Computed values

formula	space group	system	method	remark	result
(100) Zn2Mg2Sr surface	I4/mmm, #139	8.8 Å film	HSEsol	doubtful: it includes the strain energy of another functional's geometry	surface energy 0.81 J/m2
(010) Hf2Y2N3 surface	C2/m, #12	8.4 Å film	r2SCAN+SOC	doubtful: it includes the strain energy of another functional's geometry	surface energy 1.94 J/m2
MoZrN2	P-6m2, #187	S-for-N substitution (SN) (next to 3 Mo and 2 Zr), 1 in 16	DFT-r2SCAN	-	lattice constant a 3.673 Å; lattice constant c 4.532 Å; mean distance from the doped site to its 5 nearest neighbours 2.417 Å; change in volume per atom 3.300 %
SnSi8C	Cm, #8	neutral Si-site vacancy (VSi) (site 1 of 8), 30-atom cell, from the pure elements	mBEEF	doubtful: it includes the strain energy of another functional's geometry	formation energy 1.10 eV